At the PET-OMAD-S (machine-learned potential) level, orthorhombic indium gallium aluminum arsenide (In3GaAlAs5) (Imm2, No. 44) shows a Voigt–Reuss–Hill shear modulus of 28.48 GPa, a VRH Young's modulus of 73.39 GPa, a Voigt-Reuss-Hill Poisson ratio ν_VRH of 0.288, a Vickers hardness (empirical model) of 4.300 GPa, a longitudinal acoustic velocity (polycrystalline average) of 4.285 km/s and a transverse sound velocity v_t of the polycrystalline aggregate of 2.337 km/s.